Simulation summary

MnMg7O8 [P4/mmm, No. 123], uniaxially strained by -1% along [110] by DFT-PBEsol → magnetization M 0.31 μB per atom
Gd2CuO4 [I4/mmm], -2.4% uniaxial strain along [100] by DFT-r2SCAN → magnetization M 2.01 μB per atom
VPbO3 [P2_1/m, No. 11], ferromagnetically ordered by DFT-HSE06 → magnetization M 0.20 μB per atom
VRb2Br5 [I4mm, No. 107] by HSEsol → magnetization M 0.25 μB per atom
CoPt4Ni8 [C2/m] by DFT-PBEsol → magnetization M 0.64 μB per atom
CoLiF4 [Cmmm, No. 65] by MGGAC (remark: not the ground state) → magnetization M 0.00 μB per atom
Ir3MnO8 [R-3m, No. 166], uniaxially strained by +1% along [11-20] by rev-vdW-DF2 → magnetization M 0.20 μB per atom
NiPbC2O6 [R-3m, No. 166], at 7.5 gigapascals by DFT-r2SCAN → magnetization M 0.20 μB per atom